rev-vdW-DF2 run on nitronium nitrate (N2O5) [P63/mmc], at 1 GPa finished: me* = 8.24 m_0